First-principles data

- amorphous Al2O3 with 7.2 OH per nm², reaction [C5H7O2]* + Hf(NMe2)4 → NMe2* + [C5H7O2]Hf(NMe2)3* (Hf(NMe2)4 = tetrakis(dimethylamido)hafnium) at a full inhibitor layer of acetylacetone (enol) (bound by Hacac + OH* → C5H7O2* + H2O; 3.6 per nm²), 1.11 nm² cell: HSE06-D3(BJ)//r2SCAN+rVV10 (remark: not checked against measurements; a higher saddle may lie on the way; from a constrained structure, not a true saddle; one patch of a glass that a learned potential made; the slab has a lower form) ETS relative to the separated reactants 0.95 eV, surface reaction barrier starting from the adsorbed state 1.69 eV
- the gas-phase dissociation InCl3(PMe3) → InCl2(PMe3) + Cl: r2SCAN-D4//ωB97X-D3(BJ) (remark: not checked against measurements) bond strength (BDE, 0 K) 3.98 eV
- Y3Tl5 (space group Cmcm), r2SCAN structure, axes b < a < c: PBEsol + Boltzmann transport with a constant mean free path (remark: the same calculation in r2SCAN missed its lab check; a component's sign depends on the scattering that is assumed) ordinary RH (B ∥ a, B → 0, 295 K) 2.52 ×10⁻¹⁰ m³/C, ordinary Hall coefficient for B ∥ b and ωcτ ≪ 1 at 295 K (RH < 0 for electrons) -5.47 ×10⁻¹⁰ m³/C, low-field ordinary Hall coefficient RH at 295 K for B ∥ c -3.06 ×10⁻¹⁰ m³/C, directional mean of the ordinary Hall coefficient for ωcτ ≪ 1 at 295 K (RH < 0 for electrons) -2.00 ×10⁻¹⁰ m³/C
- bare W(110), reaction [C2H3O2]* + HfCpCl3 → Cl* + [C2H3O2]Hf(C5H5)Cl2* (HfCpCl3 = trichloro(cyclopentadienyl)hafnium) at a full inhibitor layer of acetic acid (bound by AcOH → C2H3O2* + ½ H2; 7.4 per nm²), less one molecule per cell,, 1.48 nm² cell, gas at 10 Pa: transition-state theory on r2SCAN+rVV10 (remark: not checked against measurements; a product has no bond to the surface, and might desorb; an unconfirmed saddle; with estimated vibrations) log10 of the backward rate constant (s⁻¹) at 250 °C -1.5
- one additional O atom incorporated in an amorphous Ta4N matrix, in one cell, at the highest saddle of the easiest endless path, with nearby atoms Ta 1.99, Ta 2.00, Ta 2.09 Å away, without zero-point energy: r2SCAN meta-GGA (remark: not checked against measurements; for H in metallic glasses such barriers are mostly above the measured ones; a learned potential made the glass) activation energy Qp for permeation from gaseous triplet O2 on a per-atom basis -1.92 eV, diffusion energy barrier 2.42 eV
- one Kr atom on free-standing monolayer h-BN with a ten-atom hole (two fused rings) whose 8 rim atoms each carry one H, the relaxed defect's two sides differ, and one is called the upper: RPBE-D3(0) on r2SCAN+rVV10 geometries (remark: r2SCAN+rVV10 missed its lab check on the few such cases measured; partly strain, at r2SCAN+rVV10's lattice constant) permeation transition-state energy relative to the gas phase 0.10 eV, barrier to pass through the sheet from its physisorption well on the upper side 0.23 eV
- gas-phase electron-impact dissociative ionization NbOBr2 + e⁻ → O⁺ + NbBr2 + 2e⁻: B2GP-PLYP-D3(BJ)//ωB97X-D3(BJ) (remark: not checked against measurements) thermochemical threshold at 0 K 21.19 eV
- clean ruthenium (0001) versus OH-terminated amorphous SiO2 (4.1 OH/nm²), initial uptake of (benzene)(1,3-cyclohexadiene)ruthenium after the inhibitor (dimethylamino)trimethylsilane (100 Pa; a full layer wherever it stays), precursor at 10 Pa: transition-state theory on optB88-vdW//r2SCAN+rVV10 (no better than guessing on published processes) (remark: r2SCAN+rVV10 missed its lab check on sticking probabilities; first steps on ideal surfaces, not a film's selectivity; one patch of a glass that a learned potential made; the limits are for a further step that takes 1 s or no time; the slab has a lower form; this approach missed its lab check on selectivity; uptake on Ru(0001) may be too high; uptake on SiO2 is rough) lower limit of log_10[R_uptake(Ru(0001))/R_uptake(SiO2)] at 150 °C 35.1, lower limit of log_10[R_uptake(Ru(0001))/R_uptake(SiO2)] at 250 °C 28.5, log10(uptake rate on Ru(0001) / uptake rate on SiO2) at 150 °C, upper limit 44.3, log10(uptake rate on Ru(0001) / uptake rate on SiO2) at 250 °C, upper limit 37.8